PET-OMat-S (machine-learned potential) run on orthorhombic Ta3SnSi [Cmmm] finished: E_form = -0.16 eV per atom
r²SCAN run on monoclinic ZrTiB2 [P21/c] finished: E_form = -0.76 eV per atom